{"formula": "AlMn3La4Si4B12", "sg": "No. 21", "xc": "r²SCAN", "maximum local magnetic moment [μ_B]": 3.49, "magnetic polarization J [T]": 0.00, "magnitude of the spin polarisation of the Fermi-level density of states [%]": 0.00, "E(lowest non-FM order) − E(FM) [meV per magnetic atom]": -92}
{"formula": "molybdenum monoxide (MoO)", "sg": "No. 139", "xc": "r²SCAN", "maximum local magnetic moment [μ_B]": 0.53, "magnetic polarization J [T]": 0.00, "E(lowest non-FM order) − E(FM) [meV per magnetic atom]": -36}